When Si incorporated on the Ga sublattice (Si<sub>Ga</sub>) (10-fold site) in Mg<sub>6</sub>Ga<sub>5</sub>N in R-3c (1 of 10 replaced) is calculated with WC, the N(E) within ~0.4 eV of E<sub>F</sub> is 0.289 states/eV per atom.
We ran PBEsol+DMFT on a neutral vacant Se site (Va<sub>Se</sub>) in shandite Co<sub>3</sub>Sn<sub>2</sub>Se<sub>2</sub> (calculated in a cell of 28 atoms) and found that its largest lasting magnetic moment of any d shell in the paramagnetic regime is 0.912 μ_B and its maximum equal-time d-shell moment is 1.602 μ_B.
We ran HSE06 on neutral antisite Rh on the Mg sublattice (Rh<sub>Mg</sub>) in Mg<sub>3</sub>Rh<sub>3</sub>In in R-3m (calculated in a cell of 28 atoms) and found that its N(E) within ~0.4 eV of E<sub>F</sub> is 0.281 states/eV per atom.
When a CaNi<sub>4</sub>Sn<sub>6</sub>(100) slab in I-42m (10.1 Å slab) is calculated with PBEsol, the N(E) within ~0.2 eV of E<sub>F</sub> is 0.592 states/eV per atom.
We ran SevenNet-0 (machine-learned potential) on YCu<sub>4</sub>As<sub>2</sub> in P4<sub>2</sub>/mnm and found that its V/N is 15.5 Å^3/atom.
When a neutral vacant Cl site (Va<sub>Cl</sub>) in TcF<sub>2</sub>Cl<sub>2</sub> in Cmmm (calculated in a cell of 30 atoms) is calculated with r²SCAN+rVV10, the mean outward NN displacement Δr around the defect is 0.254 Å and the largest displacement magnitude among host-lattice atoms is 0.495 Å.
When a (100) slab of barium copper sulfur fluoride (BaCuSF) in P4/nmm (16.1 Å slab) is calculated with N12-SX, the electron affinity is 1.34 eV.
When a neutral Se vacancy in a sheet of Nb2CSSe (35-atom cell) is calculated with HSE06 (remark: doubtful), the work function Φ is 5.22 eV.
When O substituting for C in TaMo4CN4 in P3m1 (1 in 4) is calculated with HSE06, the N(E) within ~0.4 eV of E<sub>F</sub> is 0.332 states/eV per atom.
When In substituting for Si in reidite (ZrSiO4) in I41/a (1 in 10) is calculated with HSE06 (remark: doubtful: it includes the strain energy of another functional's geometry), the energy of substitution is 7.51 eV.
When Y<sub>4</sub>AlGa<sub>3</sub>O<sub>12</sub> in P-1 is calculated with SCAN0 (remark: doubtful: it includes the strain energy of another functional's geometry), the ΔE<sub>mix</sub> vs. Pnma YGaO<sub>3</sub> and Pnma YAlO<sub>3</sub> is 4.407 meV atom⁻¹.
We ran r²SCAN+rVV10 on As incorporated on the Co sublattice (As<sub>Co</sub>) in Co<sub>2</sub>AlSi<sub>2</sub> in P-3m1 (5.56% As-doped) and found that its N(E) within ~0.4 eV of E<sub>F</sub> is 0.226 states/eV per atom.